DFT results

Q: What does r²SCAN with a full core hole give for an O atom (of a hydroxyl; neighbours Zn at 1.94 Å (which has 3 O), Zn at 2.01 Å (4 O), Zn at 2.15 Å (4 O); H at 0.994 Å; 0.99 Å from the defect) at interstitial H (charge +1; as a hydroxyl; nearest metals Zn at 2.4 Å, Zn at 2.5 Å, Zn at 2.5 Å, Zn at 2.6 Å and Ga at 2.8 Å) in a-In–Ga–Zn–O with cation ratio In:Ga:Zn = 1:3:6 (remark: such values missed their lab check; a learned potential made the glass)?
A: The O K-edge absorption onset shift relative to the same atom without the defect is 2.19 eV and the centre-of-gravity shift of the O K-edge absorption spectrum with respect to the same atom in the defect-free cell is 1.01 eV.

Task: estimate the r²SCAN-D4//ωB97X-D3(BJ) result for the gas-phase silylation MoI4 + SiH4 → Mo(SiH3)I3 + HI (remark: not checked against measurements).
Answer: H(products) − H(reactants) at 298 K 108.7 kJ mol⁻¹

Task: estimate the CCSD(T)//PBE0-D3(BJ) result for the gas-phase reaction BMe2(hfac) → BMe2 + hfac (hfac: hexafluoroacetylacetonato) (remark: not checked against measurements).
Answer: bond-breaking enthalpy at 298 K 550.1 kJ mol⁻¹

Q: What does r²SCAN+rVV10 give for perovskite BaTiO₃:Hf (5 Hf_Ti per 8 f.u.) (one quasi-random cell, stress-free, space group Amm2, pseudocubic axes a ≤ b ≤ c) (remark: not checked against measurements; the cell is polar, so this may be a frozen ferroelectric's response; includes local shifts around the defects)?
A: The ionic contribution to the polarization based on formal charges is 9.2 μC/cm2.

Task: estimate the DFT (PBEsol) result for polar orthorhombic (Pca21) HfO2 with Gd on 6.25% of the cation sites and Nb on 6.25% of the cation sites (stress-free, one quasi-random Hf28Gd2Nb2O64 cell, uniform polarization reversal with the polar and spacer layers swapping roles) (remark: not checked against measurements; another path to the same state is lower).
Answer: ΔEsw (switching barrier) 77.6 meV per formula unit

Q: What does r²SCAN on r²SCAN+rVV10 geometries give for one NO molecule in Si₄O₅N₂ in non-crystalline form (remark: not checked against measurements; a learned potential made the glass; the search can miss sites where the gas takes an electron or reacts; in some cells a structure isn't fully relaxed)?
A: The median diffusion barrier over 5 cells (highest point on the lowest-barrier path through the glass, relative to the lowest-energy site) is 1.66 eV.

Q: What does LAK ΔSCF on r²SCAN geometries give for a Hf atom (bonded to 7 O at 2.09 to 2.27 Å; 2.3 Å from the defect's centre; 2.8 Å into the orthorhombic Hf0.5Zr0.5O2 from the electrode's outer plane that the polarization points away from) at an O vacancy (3.9 Å into the orthorhombic Hf0.5Zr0.5O2 from the electrode's outer plane that the polarization points away from) in a stack of W(001)/Hf₀.₅Zr₀.₅O₂ (orthorhombic)/W(001) + 6.0 O/nm² (remark: atoms' shifts narrowly missed their lab check; one small model of the interface; the stack has a lower, rebuilt form; includes a wider rearrangement of the stack; a final state screened by an electron from the metal, up to 1 eV under the poorly screened one; the oxide's binding energies are probably too high)?
A: The Hf 4f XPS binding energy difference (solid vs. Fermi level minus gas-phase HfF₄ vs. vacuum level) is -8.46 eV.

Q: What does r²SCAN on HSE06 geometries give for the As_{Si}-Pt_{Si} complex in diamond cubic silicon (Fd3̄m) (charge -1, spin 1, about C3v symmetry, nucleus: Si with 3 Si at 2.34 to 2.36 Å and 1 As at 2.37 Å, 3.88 Å from the atom with the most spin, mean of 3 alike) (remark: the ground state is unsure; sensitive to the k-mesh; rough, as it's sensitive to the k-mesh; the isotropic part lacks core polarization)?
A: The A_iso(²⁹Si) is -11.0 MHz and the axial component b of the ²⁹Si hyperfine tensor (A∥ = a + 2b) is -1.23 MHz.

Q: What does TASK on r²SCAN geometries give for the (111) intrinsic stacking fault in ZnTe (zinc telluride) (F4̄3m) (image separation of 49 Å) (remark: not checked against measurements; a shift away from the gap comes only from the repetition)?
A: The computed narrowing of the energy gap Eg is -0.001 eV, the valence-band offset relative to the perfect crystal (positive when the edge is higher) is 0.007 eV and the conduction band offset relative to the perfect crystal (positive upward) is 0.008 eV.

Task: estimate the r²SCAN+rVV10 result for a neutral Sn atom on Si's site in Si(001)-(2×1):H at −1.5% in-plane strain (2.29 nm² surface cell) (remark: its k-points omit Γ, so the gap may be too wide).
Answer: highest occupied level of the slab (with Sn in the top atomic layer, relative to vacuum) -4.99 eV, lowest unoccupied level of the slab (with Sn in the top atomic layer, relative to vacuum) -3.70 eV, highest occupied level of the slab (with Sn in the second atomic layer, relative to vacuum) -4.98 eV and lowest unoccupied level of the slab (with Sn in the second atomic layer, relative to vacuum) -3.69 eV

Q: What does ωB97M-V//ωB97X-D3(BJ) give for dissociative ionization of gas-phase MoF₅ by electron impact to give MoF₄⁺ + F + 2e⁻ (remark: not checked against measurements)?
A: The thermochemical onset at 0 K is 13.51 eV.

Q: What does r²SCAN ΔSCF on r²SCAN+rVV10 geometries give for an O atom (in C9H21O6Ti; bonded to H and O; donating an H bond to O) of the adsorbed product of the step O-Ti(OiPr)3* + O3 → O-Ti(OiPr)2(OCMe2-OOOH)* (earlier: Ti(OiPr)4 binds at O-H and loses OiPr as iPrOH) on hydroxylated (001) surface of anatase TiO₂ with 4.7 terminal OH groups per nm² (θ = 0.78 nm⁻²) (remark: not checked against measurements; the real surface's full reconstruction is left out; the product may have lower forms; less sure, as electrons probably drifted into a level that the hole pulls down)?
A: The O 1s core-level shift (CLS) from O bonded to O in the free O₃ molecule is -2.64 eV and the final-state contribution to the O 1s core-level shift relative to O bonded to O in gas-phase O₃ is -1.64 eV.

Task: estimate the r²SCAN on r²SCAN+rVV10 geometries result for one H2O molecule in a-SiCN:H with 21 at.% H (modeled as Si₄₆N₃₂C₂₆H₂₈) (most stable location in one simulation box, center-to-nearest-atom distance in undisturbed glass: 2.05 Å, shortest H···H contact: 2.00 Å) (remark: not checked against measurements; the glass is a bond-switching model; for the intact gas, which may also react with the glass).
Answer: incorporation energy E_inc (free-gas reference, negative means bound) -0.48 eV

Q: What does r2SCAN meta-GGA give for the boundary in a bicrystal of WC-type MoP twinned on (415̄4) (remark: not checked against measurements)?
A: The grain boundary energy is 1.829 J/m2 and the Vxs/A is 0.25 Å.

Task: estimate the r²SCAN-D4//ωB97X-D3(BJ) result for the gas-phase ion-pair formation e⁻ + Ti(OMe)3 → Ti(OMe)2⁺ + OCH3⁻ + e⁻ (remark: not checked against measurements).
Answer: thermochemical onset at 0 K 9.50 eV

Task: estimate the rev-vdW-DF2 result for gaseous Ga2(NiPr2)2H4 (from the crystal with space group C2/c, 2 formula units per primitive cell, hypothetical packing copied from the Al analogue).
Answer: net dipole moment 0.00 D, lowest vibrational frequency in the harmonic approximation 7 cm-1 and average Ga–N bond length 2.047 Å

Q: What does HSE06 on r²SCAN geometries give for an O atom (bonded to 2 Ga and 1 Zn; 2.99 Å from the defect) at interstitial H (charge -1; as a hydroxyl; nearest metals Ga at 2.2 Å, Zn at 2.3 Å, Ga at 2.7 Å, Ga at 2.7 Å and In at 3.0 Å) in am-InGaZnO₄ (remark: such values missed their lab check; a learned potential made the glass; metals trap two of the electrons, and in HSE06 such forms are almost never as stable as charge +1)?
A: The ¹⁷O quadrupole coupling C_Q (eQV_zz/h) is 3.40 MHz.

Q: What does r²SCAN+SOC + Boltzmann transport with a constant mean free path give for delta-AuSn (P6₃/mmc) (r2SCAN-relaxed structure) (remark: not checked against measurements)?
A: The transverse ordinary magnetoresistance Δρ/ρ0 (three-axis mean, B × mean free path = 100 T·nm) is 1.1 %, the transverse ordinary magnetoresistance Δρ/ρ0 (three-axis mean, B × mean free path = 1000 T·nm) is 36 %, the three-axis-averaged longitudinal orbital magnetoresistance at Bλ = 100 T·nm is 0.38 % and the three-axis-averaged longitudinal orbital magnetoresistance at Bλ = 1000 T·nm is 13 %.

Task: estimate the harmonic transition-state theory on RPBE//rev-vdW-DF2 result for the reaction Ru(tmm)(CO)3* → Ru(CO)3* + tmm* on Ru(0001) precovered with 3.1 tmm per nm² (1.59 nm² cell, tmm: trimethylenemethane) (remark: only an estimate, as no saddle converged; may be too fast, as any rise to the separated fragments isn't counted).
Answer: decadic logarithm of the reactive sticking coefficient at 300 °C in the absence of blocking by the layer -60.8

Q: What does HSE06 (partly with r²SCAN force constants) + T-matrix give for W on B's site in BN (F-43m) (charge +1, 2 unpaired electrons) (remark: not checked against measurements; the defect's scattering is probably a little low; a weak resonance can come from the cell's size; leaves out scattering by the defect's spin or reorientation; from a small supercell, whose images affect the defect strongly)?
A: The frequency of resonant phonon scattering is 3.4 THz.

Task: estimate the r²SCAN+rVV10 result for the reaction O-H* + Ru(tmm)(CO)3 → O-Ru(CO)3(tmm·H)* (Ru(tmm)(CO)3 = tricarbonyl(trimethylenemethane)ruthenium) at a full inhibitor layer of tris(dimethylamino)(methyl)silane (bound by SiMe(NMe2)3 + H* → SiC5H15N2* + C2H7N; 0.7 per nm²) on methyl-terminated amorphous SiO₂ with residual OH (2.8 Si-CH₃ and 1.4 OH per nm²), a model of SiOCH (1.45 nm² surface unit cell) (remark: one patch of a glass that a learned potential made; the slab may have a lower form).
Answer: r‡(H–C) for the reacting atoms 1.52 Å, r‡(Ru–O) for the reacting atoms 2.22 Å, r‡(O–H) for the reacting atoms 1.13 Å and r‡(Ru–C) for the reacting atoms 3.33 Å

Q: What does r2SCAN meta-GGA give for an In atom (bonded to 5 O; 2.78 Å from the defect) at an O vacancy holding one H (charge -1; as H on metal; the missing O was bonded to 1 In, 1 Ga and 1 Zn; nearest metals Zn at 1.8 Å, In at 1.8 Å, In at 2.8 Å, In at 2.9 Å and Ga at 3.1 Å) in a-In–Ga–Zn–O with cation ratio In:Ga:Zn = 4:2:3 (remark: such values missed their lab check, which had only other elements; a learned potential made the glass; metals trap two of the electrons, and in HSE06 such forms are almost never as stable as charge +1)?
A: The C_Q(¹¹⁵In) is 352 MHz and the ηQ is 0.27.

Task: estimate the rev-vdW-DF2//r²SCAN+rVV10 result for the reaction Ge-H* + SiMe3(NMe2) → Ge-NMe2* + SiHMe3 (SiMe3(NMe2) = (dimethylamino)trimethylsilane) on Ge(100)-(2×1), with one H on each dimer atom (1.28 nm² cell) (remark: r2SCAN+rVV10 missed its lab check on barriers).
Answer: energy barrier with respect to the adsorbed state 1.48 eV and ETS relative to the separated reactants 1.04 eV

Q: What does r²SCAN ΔSCF on r²SCAN+rVV10 geometries give for a surface Cu atom (bonded to 9 Cu, and to O of the adsorbate; 0.1 Å above the adsorbate-free surface's top heavy atom; one of 3 alike) beside adsorbed atomic O on pristine Cu(111) (θ = 1.14 nm⁻²)?
A: The binding energy of the Cu 2p3/2 photoemission line (zero at the Fermi level, calibrated using one measured line) is 932.39 eV, the ΔEB(Cu 2p3/2) relative to the substrate line is -0.41 eV, the initial-state contribution to the Cu 2p3/2 core-level shift relative to the substrate peak is -0.12 eV and the final-state (screening) contribution to the Cu 2p3/2 binding energy shift from the substrate line is -0.29 eV.